| Crystal | Symmetry | Method | Isotropic Eliashberg T$_c$ [K] | experimental value |
|---|---|---|---|---|
| cubic MgIr$_2$Al intermetallic | No. 225 | isotropic Eliashberg theory in PBEsol | 0.0 | - |
| Y2ReOs3 | P63/mmc | isotropic Eliashberg theory in PBEsol | 11.4 | - |
| cubic LiHfRh$_2$ intermetallic | No. 225 | isotropic Eliashberg theory in PBEsol | 0.0 | - |
| Pd4PtAlI2 | I4/mmm | isotropic Eliashberg theory in PBEsol | 0.0 | - |
| TiNb10Cu | P4mm | isotropic Eliashberg theory in PBEsol | 13.5 | - |
| orthorhombic Sn$_6$As$_2$P$_3$S | No. 65 | isotropic Eliashberg theory in r2SCAN | 6.3 | - |
| ReAl | P4/nmm | isotropic Eliashberg theory in PBEsol | 0.0 | - |
| trigonal AuSbTe | No. 156 | isotropic Eliashberg theory in PBEsol | 1.8 | - |
| rhombohedral lithium cobalt tantalum selenide LiCoTaSe$_4$ | No. 160 | isotropic Eliashberg theory in PBEsol | 7.2 | - |
| hexagonal SrTl$_2$ intermetallic | No. 194 | isotropic Eliashberg theory in PBEsol | 0.0 | - |
| orthorhombic BaCd$_2$ intermetallic | No. 74 | isotropic Eliashberg theory in PBEsol | 0.0 | - |
| orthorhombic HfZrCu intermetallic | No. 46 | isotropic Eliashberg theory in PBEsol | 11.9 | - |
| Ir2GaGe3 | P-4m2 | isotropic Eliashberg theory in PBEsol | 9.6 | - |
| hexagonal BaSn$_5$ intermetallic | No. 191 | isotropic Eliashberg theory in PBEsol | 3.0 | superconducting temperature 4.4 K (hP6-BaSn5 type) |
| cubic AsTe | No. 225 | isotropic Eliashberg theory in PBEsol | 6.8 | - |
| CuAu-type NaBi | - | isotropic Eliashberg theory in PBEsol | 2.5 | superconducting temperature 2.2 K (half of normal resistance lost) |